hydroxylated (-111) surface of monoclinic HfO2 (2.3 terminal OH/nm², 2.3 bridging OH/nm², 2.3 H2O/nm²), surface O atom (bonded to H and Hf, and to Al of the adsorbate; 0.2 Å below the adsorbate-free surface's top heavy atom) beside the adsorbed product of the step O-H* + AlMe3 → O-AlMe2* + CH4, coverage 0.76 per nm² by PBEsol ΔSCF on r2SCAN+rVV10 geometries (remark: its lab check passed, but had no case like this; the product may have lower forms) → O 1s core-level binding energy (CLBE, from the surface's pre-adsorption vacuum level, aligned to one measured peak) 536.92 eV, O 1s CLS relative to the substrate component 2.03 eV
amorphous LaAlO3 network, reaction Al-O + H2O → Al-OH + H-O of one molecule with one Al-O bond, at one 1.78 Å bond picked as typical, with the attacked Al bonded to 4 O, and the leaving O to 2 Al and 1 La at angles of 114° and 122° to the bond by transition-state theory on r2SCAN+rVV10 (remark: not checked against measurements; a learned potential made the glass; other bonds change too; the search is unsure in glasses with a metal; includes the molecule's move from another atom, where it may react more easily; no tunnelling or back reaction) → common logarithm of the rate constant in s⁻¹ at T = 400 °C, given a molecule neighboring the bond 1.9, common logarithm of the rate constant in s⁻¹ at T = 900 °C, given a molecule neighboring the bond 6.6
H interstitial in 10:1:1 (In:Ga:Zn) amorphous In-Ga-Zn oxide, 177-atom sample no. 2 by DD-PBE0 (remark: a learned potential made the glass; the activation energy is too high, to judge by measurements) → long-range migration enthalpy E_m from the ground-state site, q = +1 1.50 eV
amorphous InGaZnO4 network, reaction Zn-O + CH3OH → Zn-OCH3 + H-O of one molecule with one Zn-O bond, at one 2.01 Å bond picked as typical, with the attacked Zn bonded to 4 O, and the leaving O to 2 Zn and 2 In at angles of 107°, 118° and 127° to the bond by PBE0-D3(BJ) on r2SCAN+rVV10 geometries (remark: the same calculation in r2SCAN+rVV10 missed its lab check on reaction energies; a learned potential made the glass; other bonds change too; the search is unsure in glasses with a metal; the molecule falls apart with no barrier; includes a lasting rearrangement of the glass) → net reaction energy E_rxn (reference: molecule in vacuum and empty glass matrix, negative values favorable) 1.84 eV
bare (100)-oriented germanium surface with asymmetric dimers in a primitive (2×2) pattern, Al atom (in CH3Al; bonded to C, and to 3 Ge of the surface) of the adsorbed product of the step AlMe2* → AlMe* + Me* (earlier: AlMe3 monomer dissociates at its bond to Me), coverage 0.78 per nm² by r2SCAN on r2SCAN+rVV10 geometries (remark: the product may have lower forms) → net Bader charge of the aluminum atom in the ground state 1.85 e, QTAIM charge of Al in the presence of the core hole, including the hole's charge 0.86 e, screening electrons gained by the adsorbate with the core hole (Bader count, which overstates charge transfer) 1.64
N dangling bond + H, backed by two Si, near the interface of Si3N4 on polar GaN faces, 1.8 Å into the amorphous Si3N4 from interface 2, the N face, (000-1), of GaN against Si3N4 by HISS (remark: one site in one model; shallow levels aren't counted; a lower structure may be missing; a form with H as a separate proton is probably lower) → stable charge state across the GaN band gap 0.00 e
F-covered W(100) at a coverage of 5.0 F atoms/nm², starting from the clean surface, reaction HF(g) → F(surface) + 1/2 H2(g), 0.80 nm² cell by rev-vdW-DF2//r2SCAN+rVV10 (remark: r2SCAN+rVV10 missed its lab check; r2SCAN+rVV10's magnetism here may be an artefact) → mean reaction energy between zero coverage and this coverage -1.79 eV
orthorhombic (Pca2_1) Hf0.5Zr0.5O2(111) ferroelectric capacitor with Ru(0001) electrodes at zero bias, 6 cation planes thick, ordered alloy, hcp Ru strained to fit the film, abrupt single-domain model, polarization counted from cubic fluorite, with Pt in place of the metal of the electrode's first plane at its top interface, polarized toward the top interface by PBEsol on r2SCAN+rVV10 geometries (remark: the same calculation in HSE06 missed its lab check) → electron barrier Φ_e at the interface with negative bound polarization charge 1.57 eV, n-type Schottky barrier with polarisation pointing towards the interface 1.83 eV, hole Schottky barrier height with polarization pointing away from the interface 2.46 eV, hole barrier height for polarization directed toward the interface 2.20 eV
monolayer MoS2 with Cl substituting for S at 1.4 per nm², recoil ejection of Mo from the surface, kick along the outward normal to the Mo atom, which has 5 Mo-S and 1 Mo-Cl bonds to the surface and lies 1.77 Å below the highest atom, 1.40 nm² cell at 0 K by PBEsol on r2SCAN geometries (remark: not checked against measurements) → rigid dissociation energy for loss of neutral Mo (no atoms relaxed) 12.73 eV
amorphous form of In2O3, O atom (bonded to 4 In; 2.91 Å from the defect) at interstitial H (charge -1; as a hydroxyl; nearest metals In at 2.6 Å, In at 2.7 Å, In at 2.7 Å, In at 2.8 Å and In at 2.9 Å) by HSE06 on r2SCAN geometries (remark: such values missed their lab check; a learned potential made the glass; it may ionize in a larger cell; metals trap two of the electrons, and in HSE06 such forms are almost never as stable as charge +1; includes a lasting rearrangement of the glass) → ¹⁷O quadrupolar coupling constant C_Q -2.89 MHz
Ti-substituted R3m InGaZnO4 (Zn-site fraction 4%, dopant density 4.9×10²⁰ cm⁻³), crystal with Ga and Zn in separate layers, periodic array of neutral dopants, at the undoped r2SCAN lattice, no spin-orbit coupling by LAK on r2SCAN geometries (remark: not checked against measurements) → E_F − E_C 1.079 eV
alpha-quartz silica, F-Hf pair (F_O–Hf_Si), net spin 0 μB at charge +1 and 1 μB at charge 0, in a metastable form at charge 0 by DD-r2SCAN (remark: it has rearranged away from the named sites; one charge is never the lowest (negative U)) → (+/0) level relative to the valence band maximum 7.82 eV, (+/0) level's depth below the conduction band minimum 2.76 eV
amorphous In-Ga-Zn oxide (In:Ga:Zn = 3:2:1), O atom (bonded to 1 In and 2 Ga at 1.89 to 2.14 Å), defect-free, quenched sample 3 by HSE06 on r2SCAN geometries (remark: such values missed their lab check; a learned potential made the glass) → ¹⁷O quadrupolar coupling constant C_Q 4.45 MHz
rock-salt magnesium oxide, substitutional Co impurity at the Mg site, net spin 1 μB at charge +2 and 0 μB at charge +1 by HSE06 (remark: the spin is unsure) → (2+/+) level relative to the valence band maximum 0.44 eV, (2+/+) level's depth below the conduction band minimum 6.10 eV
non-crystalline Ga-Zn oxide of metal composition Ga:Zn = 2:1, Zn atom (neighbours O at 1.98, 2.00 and 2.01 Å; H at 1.63 Å; nearest metal Ga at 2.77 Å; 1.63 Å from the defect) at interstitial H (charge -1; as H on metal; nearest metals Zn at 1.6 Å, Ga at 1.8 Å, Ga at 2.9 Å, Zn at 3.1 Å and Zn at 3.2 Å) by r2SCAN (remark: not checked against measurements; a learned potential made the glass; usually not the lowest form at this charge; without the cell's charged background, about 0.2 eV higher per unit of positive charge; with the core hole its sign may differ) → initial-state chemical shift of the Zn 1s binding energy from its mean in the defect-free film 0.27 eV, initial-state contribution to the Zn 1s binding energy shift, referenced to the same atom with no defect present 0.51 eV
Ca2CdPt2 (Immm) by PBEsol (remark: not checked against measurements) → e-ph coupling constant 0.238, transport e-ph coupling strength in the a direction, λ_tr,a 0.246, transport e-ph coupling strength in the b direction, λ_tr,b 0.245, λ_tr,c 0.212, logarithmically averaged phonon energy ħω_log 10.8 meV